Computed values

isolated slab with 2 metal-atom layers built from bulk ferroelectric Pca21 ZrO2 in the (111) orientation, c as the polar axis, uptake of 4 H2O per surface in a 46 Å² cell by one-shot HSE06 on r²SCAN+rVV10 orbitals and geometries (remark: this method missed its lab check; some molecules are loosely bound and turn easily; sensitive to the arrangement of H; the k-mesh can miss a band edge) → bulk-referenced IP on the positive side of the polarization 6.53 eV, ionization energy from the bulk VBM at the negative polar surface 6.83 eV